Calculated properties

## gaseous SiMe2(NiPr2)⁻, singlet, anion of: (diisopropylamido)dimethylsilicon
ωB97X-D3(BJ) results
distance from the silicon centre to a ligand carbon atom: 1.949 Å
Si-N internuclear distance: 1.821 Å
C–Si–C angle: 97 degrees
minimum C-Si-N angle: 100 degrees
maximum C–Si–N valence angle: 101 degrees

## gaseous SiMe(OH)3
PBE0-D3(BJ) results
Si-C bond length (central atom to ligand): 1.846 Å
closest Si-O separation between the central atom and its ligands: 1.638 Å
largest Si-O separation between central Si and a ligand O: 1.648 Å
IAO atomic charge at the Si center: 1.72 e
Bader partial charge on the Si centre: 3.18 e